rev-vdW-DF2 gives the reaction Ru(Me-amd)2(CO)2* → Ru(CH3NC(CH3)NCH2)(Me-amd)(CO)2* + H* on Ru(10-15) precovered with 5.9 O per nm² (1.69 nm² cell, Me-amd: N,N'-dimethylacetamidinate) (remark: this method missed its lab check on clean surfaces' barriers; the layer rearranges into a higher form than its reference, and a lower one may exist; the search may have missed a lower arrangement of the layer; it binds differently on the clean surface) a ΔEa,app (covered − clean), with gas-phase reference states of 2.15 eV.